Simulation summary

RPBE run on V5Se8 (20-1) (C2/m), slab: large finished: energy of chlorine adsorption with the revised Perdew–Burke–Ernzerhof (RPBE) functional = -2.08 eV